{"formula": "Ta7Mo", "sg": "R-3m, No. 166", "case": "+1.2% strain applied along the [1-100] axis", "xc": "SCAN+rVV10", "computed band gap [eV]": 0.0}
{"formula": "Ta3GaC2", "sg": "P63/mmc", "xc": "r²SCAN-L", "density of states within about 0.4 eV of the Fermi level [states/eV per atom]": 0.220}
{"formula": "Cs2PdBi2", "sg": "Cmcm, No. 63", "xc": "r²SCANh", "computed band gap [eV]": 1.2}
{"formula": "BaGa4O7", "sg": "Pmn21", "case": "+1% biaxial strain in the (001) plane, other dimensions held", "xc": "HSE06", "mean distance to the nearest neighbour [Å]": 1.885, "shortest distance from O to its first shell of neighbours [Å]": 1.811, "longest distance from O to its first shell of neighbours [Å]": 1.895}
{"formula": "Ga2Al4AsP5", "sg": "P3m1, No. 156", "xc": "PBEsol", "hole mass (harmonic mean over directions) [m_e]": 0.328, "shear modulus (Hill average) [GPa]": 46.73, "Young's modulus (Hill average) [GPa]": 118.2, "elastic constant C11 [GPa]": 154.6, "elastic constant C12 [GPa]": 52.46}
{"formula": "Ba2Ti2SnO8", "sg": "C2/m, No. 12", "xc": "LC-ωPBE", "computed band gap [eV]": 9.9}
{"formula": "Ti2Rh2Co2ZnAl", "sg": "P-4m2, No. 115", "xc": "r2SCAN", "volume [Å³/atom]": 13}
{"formula": "AgAu2CuIn2", "sg": "P3m1", "xc": "LDA", "remark": "doubtful: it includes the strain energy of another functional's geometry", "energy of formation [eV/atom]": 0.0}